Calculations on the reaction O-H* + WOCl4 → O-WOCl3* + HCl at a full inhibitor layer of aniline (bound by aniline + OH* → C6H6N* + H2O; 4.5 per nm²), less one molecule per cell, on a-Al2O3 slab with 7.2 surface OH per nm² (in-plane cell area 1.11 nm²) with r2SCAN+rVV10 (remark: not checked against measurements; one patch of a glass that a learned potential made; the slab has a lower form) yield an overall reaction energy, separated reactants to separated products of 0.97 eV. Calculations on the reaction [CHO2]* + Mo(CO)6 → [CHO2]Mo(CO)5* + CO at a full inhibitor layer of HCOOH (bound by HCOOH → CHO2* + ½ H2; 5.6 per nm²), less one molecule per cell, on bare TiN(100) slab (in-plane cell area 1.78 nm²) with r2SCAN+rVV10 (remark: not checked against measurements) yield a reaction energy from the separated reactants to the adsorbed products of 0.22 eV and an overall reaction energy, separated reactants to separated products of 0.49 eV.